{"compound": "iridium monosilicide", "space_group": "Pnma", "system": "Ta replacing Ir, rich limits set by the pure elements or spontaneous vacancies, ignoring other compounds", "method": "RPBE on r²SCAN geometries", "remark": "not checked against measurements", "heat of solution of bulk tantalum at the Ir-rich limit [eV]": 0.73, "heat of solution of bulk tantalum at the Si-rich limit [eV]": -0.59}
{"compound": "Ga dangling bond back-bonded to three N atoms near the interface of Si3N4 on the polar faces of GaN", "system": "0.6 Å into the GaN from interface 1, the Ga face, (0001), of GaN against Si3N4, total charge 0, reaction: Ga• + HF → Ga-F + H", "method": "RPBE", "remark": "one path at one site in one model; an end point may not be fully relaxed; not checked against measurements", "energy of the separated products relative to the separated reactants [eV]": 0.86}
{"compound": "reaction of the OH⁻ anion with Si(OSiH3)F2–OSiH3 (model compound for SiO2) that cleaves the Si–O linkage in water", "system": "6 further explicit waters, etchant at 1 mol/L, an alternative to the lowest path found, associative path", "method": "ωB97M-V/SMD//B3LYP-D4", "remark": "this method missed its lab check", "maximum Gibbs energy rise from the reactants or any minimum to a later transition state at 25 °C [kJ/mol]": 71.4}
{"compound": "Ge-doped wurtzite ZnO with Ge on 2.08% of cation sites and charge-compensating vacancies on 2.08% of cation sites", "system": "stress-free, one quasi-random Zn46GeO48 cell", "method": "DFT (LDA)", "remark": "the same calculation in r2SCAN+rVV10 missed its lab check", "high-frequency relative permittivity ε_∞ perpendicular to c": 5.02, "ε∞ (E ∥ c)": 5.10}